First-principles data

r2SCAN+rVV10 gives Nb on W's site beside P on Se's site in free-standing monolayer 2H-WSe2 a preferred charge state when the Fermi level lies at the middle of the band gap of -1 e.
r2SCAN+rVV10 gives H_ad–Ru_W complex, free-standing 2H-phase WS2 single layer a preferred charge state when the Fermi level lies at the middle of the band gap of 0.00 e.
dielectric-dependent range-separated hybrid r2SCAN predicts that Y adatom on freestanding monolayer 1T-PtSe2 (remark: a charge is only barely stable) has a preferred charge state when the Fermi level lies at the middle of the band gap of 0.00 e, a highest stable charge state of 2 e and a most negative thermodynamically stable charge of -1 e.
DFT-HSE06 gives La on Mo's site in 2H-MoS2 [P63/mmc] (with the pure elements as reservoirs) (remark: not converged with the cell's size; a hybrid suits this metal reservoir poorly; not checked against measurements) a favoured charge state with the Fermi energy at the middle of the band gap of -1 e.